Computed values

With r2SCAN with HSE06 band edges, we obtain for In on C's site in 4H-SiC in P63mc (on the 2b site with 4 Si neighbours at a mean 1.88 Å) (remark: this method missed its lab check) a lowest stable charge state of -1 e.

Calculations on Cr on Sc's site in ScAl7N8 in Cm (an ordered alloy) with HSE (remark: a charge may not be stable; this method missed its lab check) yield a lowest stable charge state of -2 e.

With HSE, we obtain for Au at an interstitial site in 2H-aluminum nitride (remark: a lower state may be missing; a further charge may be stable; this method missed its lab check) a lowest stable charge state of -1 e.

With r2SCAN+rVV10 with HSE06 band edges, we obtain for interstitial Ru in 2H-MoSe2 in P63/mmc (remark: a lower state may be missing; a charge may not be stable) a lowest stable charge state of -2 e.

Calculations on substitutional Ti on the Zr site in monoclinic zirconium dioxide in #14 with r2SCAN with HSE06 band edges (remark: a charge may not be stable; a further charge may be stable; this method missed its lab check) yield a lowest stable charge state of -2 e.

Calculations on substitutional Cl on the F site in rutile magnesium fluoride in #136 with HSE (remark: a further charge may be stable) yield a lowest stable charge state of 0.00 e.

Calculations on substitutional Co on the W site in 2H-tungsten disulfide in #194 with r2SCAN+rVV10 with HSE06 band edges (remark: this method missed its lab check) yield a lowest stable charge state of -2 e.

Calculations on Mg at an interstitial site in ferroelectric lithium tantalate in #161 with HSE (remark: a lower state may be missing; a further charge may be stable; this method missed its lab check) yield a lowest stable charge state of 0.00 e.

Calculations on substitutional N on the F site in α-calcium fluoride with DD-RSH-CAM (remark: a further charge may be stable) yield a lowest stable charge state of -2 e.

Calculations on Al at an interstitial site in indium gallium zinc oxide in #160 with r2SCAN with HSE06 band edges (remark: a lower state may be missing; a further charge may be stable) yield a lowest stable charge state of 2 e.

With r2SCAN with HSE06 band edges, we obtain for Cr at an interstitial site in polar orthorhombic hafnia in #29 (remark: a lower state may be missing; a further charge may be stable) a lowest stable charge state of 0.00 e.

Calculations on Li on Ga's site in beta-Ga2O3 in C2/m (on the 4i site with 4 O neighbours at a mean 1.85 Å) with r2SCAN with HSE06 band edges (remark: a lower state may be missing; a further charge may be stable) yield a lowest stable charge state of -2 e.

With HSE, we obtain for substitutional Fe on the Si site in α-silicon nitride in #159 (Wyckoff position 6c, coordinated by 4 N at an average distance of 1.74 Å) (remark: this method missed its lab check) a lowest stable charge state of -2 e.

With HSE, we obtain for Ca on Y's site in cubic Y2O3 in Ia-3 (on the 8a site with 6 O neighbours at a mean 2.28 Å) (remark: a lower state may be missing; a further charge may be stable; not checked against measurements) a lowest stable charge state of -1 e.

With HSE, we obtain for P at an interstitial site in C40 molybdenum disilicide (remark: a lower state may be missing; a further charge may be stable; a charge may not be stable; this method missed its lab check) a lowest stable charge state of -1 e.

With DD-RSH-CAM, we obtain for Ge on As's site in alpha-As2Te3 in C2/m (on the 4i site with 6 Te neighbours at a mean 2.87 Å) (remark: this method missed its lab check) a lowest stable charge state of -1 e.